Calculated properties

H_i in a-InGaSnZnO (In:Ga:Sn:Zn = 2:1:1:2)
functional: HSE06
remark: a learned potential made the glass; not checked against measurements; the RPA puts such levels lower in energy; some of its traps are shallow in r2SCAN, and may ionise in a larger cell
standard deviation over sites of the transition level (+1/-1): 0.22 eV
standard deviation over sites of the transition level (+1/-1, after any downhill hop at each charge): 0.23 eV

H interstitial in amorphous In-Hf-O (In:Hf = 5:1)
functional: r2SCAN
remark: a learned potential made the glass; not checked against measurements; the RPA puts such levels lower in energy
standard deviation over sites of the transition level (+1/-1, counting only the hydride at -1): 0.18 eV